Calculated properties

Y2Sc4In2PN in I4/mmm, #139 by SevenNet-l3i5 (machine-learned potential) (remark: doubtful: the cell and its end members may not have kept one structure) => energy of mixing from YSc2InN and YSc2InP in the P4/mmm structure -61.27 meV/atom